## InAl2As2Sb [I-4m2], (100)-oriented surface, 4.2 Å thick film
LDA results
electron affinity: 3.8 eV

## Ga2SeS, N substituting for S in a sheet, 1 in 8
sX-LDA results
remark: doubtful
electron affinity: 5.3 eV